First-principles data

CH<sub>3</sub> adsorbed on Ru(10-15) precovered with 2,4-dimethylpentadienyl at 1.2 per nm² (1.69 nm² cell, dmpd: 2,4-dimethylpentadienyl) was studied in rev-vdW-DF2, where its d(C_ads–Ru_surf), shortest equals 2.14 Å and its maximum C-H bond length within the adsorbate equals 1.15 Å.
CH3 adsorbed on Ru/Si-terminated CsCl-type RuSi(110) precovered with 3.1 PF3 per nm² (periodic surface cell of 0.97 square nanometres) was studied in rev-vdW-DF2, where its d(C_ads–Ru_surf), shortest equals 2.20 Å and its maximum C-H bond length within the adsorbate equals 1.10 Å.